{"compound": "AlGaCu₂Se₄", "space_group": "I4̄2m, tetragonal", "system": "H at an interstitial site", "method": "HSE", "transition level above valence band (+1/-1) [eV]": 0.77, "transition level below conduction band (+1/-1) [eV]": 0.60}
{"compound": "CrSiSe₃", "space_group": "R3̄, rhombohedral", "method": "r2SCAN+SOC", "orbital moments (spins along c, Cr) [μB]": -0.006, "orbital moments (spins along a, Cr) [μB]": 0.007}
{"compound": "IrZnCu₂O₆", "space_group": "P1, triclinic", "method": "r2SCAN+U", "quadrupole coupling size (Ir) [MHz]": 131, "highest NQR line (Ir) [MHz]": 68.2}
{"compound": "InIr₄La", "space_group": "F4̄3m, cubic", "system": "193Ir Mössbauer effect", "method": "r²SCAN", "quadrupole splitting (Ir) [mm/s]": -3.04, "field gradient Vzz (Ir) [×10²¹ V/m²]": -19.7, "field gradient's asymmetry (Ir)": 0.00}